When beta-MnO2 in P42/mnm is calculated with r²SCAN+U, the oxygen evolution overpotential η is 1.14 V, the ΔG_O* − ΔG_OH* is 2.37 eV and the OH adsorption free energy is 1.49 eV.
We ran HSE06 hybrid DFT on Zn2ThGe4O12 in R-3, #148 and found that its computed direct band gap is 5.33 eV and its theoretical density is 6.81 g/cm³.
We ran DD-r²SCANH with spin-orbit coupling on La3AsS3 in R3c and found that its lowest direct band-to-band transition energy minus band gap in DD-r2SCANH is 0.00 eV.
When Na4SiO4 in I41/a, #88 is calculated with r2SCAN meta-GGA, the magnetic moment is 0.0 μB per atom.
When Li8Pd5H6 in I4/mmm, #139 is calculated with r2SCAN meta-GGA, the magnetic moment is 0.0 μB per atom.
When the (01-12) surface of delafossite AgCoO2 in R-3m (no spin) is calculated with r²SCAN+rVV10, the surface energy γ is 1.5 J m⁻².
We ran the study of adsorption in HSE06+D4 (starting from r²SCAN's structures) on the 3R-CuInO2(01-12) surface and found that its energy of adsorption of CO from the D4-corrected HSE06 hybrid functional is -0.38 eV.
When Rb2B2As2O7 in R-3m, #166 is calculated with r2SCAN meta-GGA, the atomic volume is 14 Å^3/atom.
When CaCdN in P4/nmm, #129 is calculated with r2SCAN meta-GGA, the magnetic moment is 0.0 μB per atom.
When neutral V_Si in LiSi5BO12 in P1, #1 (Si-rich) is calculated with r2SCAN meta-GGA, the formation enthalpy is 12.0 eV.
When Ir2ZnB in P63/mmc, #194 is calculated with r2SCAN meta-GGA, the magnetic moment is 0.0 μB per atom.
When Cs2CuNbTe4 in C2, #5 is calculated with HSE06 hybrid DFT, the computed direct band gap is 1.84 eV.
When the YbCuSb(10-12) surface in P63/mmc, #194 is calculated with r2SCAN meta-GGA, the work function is 3.7 eV.
When Pt3Ag/Ru(0001) at +2% strain is calculated with PBE, the εd − EF is -2.52 eV, the lowest swap energy with the first subsurface layer is 1.17 eV, the OH scaling-relation residual is 0.02 eV and the oxygen reduction reaction (ORR) overpotential is 0.794 V.
When Pb2SCl2 in P-3m1, #164 is calculated with r²SCAN+rVV10, the enthalpy of formation is -1.1 eV per atom.
When GaSe, doped with 10^17.2 cm⁻³ Cd, grown at 900 °C with anion share 0.7 is calculated with r²SCAN, the log10 of the free hole concentration p in cm⁻³ is 16.89, the common logarithm of the solubility per cubic centimeter is 18.47 and the solute supersaturation Δμ is -0.430 eV.
When InGaF6 in R-3 is calculated with r2SCAN meta-GGA, the theoretical density is 4.77 g/cm³, the energy relative to competing phases is -6 meV per atom and the cohesive energy (E_coh) is 4.17 eV per atom.
When KCuSe in P63/mmc, #194 is calculated with r2SCAN meta-GGA, the magnetic moment is 0.0 μB per atom.
We ran r2SCAN meta-GGA on the (102) surface of DyAcSi in Pnma and found that its surface energy γ is 0.9 J m⁻².
When the PbHg(BO3)2(10-14) surface in R-3, #148 is calculated with r²SCAN+rVV10, the ionization potential (semilocal DFT) is 7.17 eV and the semilocal electron affinity χ = E_vac − EC is 6.10 eV.
When the (01-18) surface of HgInAsTe in R3m is calculated with DFT (PBE), the surface energy γ is 0.2 J m⁻².
When Bi2MgTiO6 in R3, #146 is calculated with HSE06 with spin-orbit coupling, the difference between the direct and fundamental band gaps (HSE06+SOC) is 0.07 eV and the HSE06 energy gap without minus with spin-orbit interaction is 0.36 eV.
We ran r2SCAN meta-GGA on ZrCo2SiC in Cmcm, #63 and found that its FM stabilisation energy against the most favourable competing order is -24 meV per magnetic atom.
We ran r²SCAN+rVV10 on Ba2PdO2Cl2 in I4/mmm, #139 and found that its enthalpy of formation is -2.3 eV per atom.
When Si: the Si(001) surface with 1 B, 2 Cl and 2 H added, structure dfc5cd is calculated with PBEsol, the E_rel (start = 0) is -0.45 eV.
When MgNi2Ge in Fm-3m, #225 is calculated with r2SCAN meta-GGA, the atomic volume is 12 Å^3/atom.
We ran r2SCAN meta-GGA on AcCuO2 in R-3m, #166 and found that its theoretical density is 6.77 g/cm³ and its cohesive energy (E_coh) is 5.73 eV per atom.
We ran r2SCAN meta-GGA on GdYAl2O6 in Pmn21 (remark: the magnetic order is undecided) and found that its magnetic moment is 0.7 μB per atom.
When Mg2Pt2BiSb in P21/m is calculated with r2SCAN meta-GGA, the atomic volume is 21 Å^3/atom.
When Hf2HgC in P63/mmc, #194 is calculated with r²SCAN+rVV10, the theoretical density is 13.90 g/cm³, the energy relative to competing phases is -107 meV per atom, the cohesive energy (E_coh) is 6.20 eV per atom and the density of states at the Fermi level is 0.35 per eV per atom.
When Pd3Au/Ir/Ru(0001) is calculated with RPBE, the εd − EF is -2.28 eV, the lowest swap energy with the first subsurface layer is 1.24 eV and the OH scaling-relation residual is 0.10 eV.
We ran DFT (PBE) on half-Heusler MnPtBi and found that its enthalpy of formation is -0.1 eV per atom.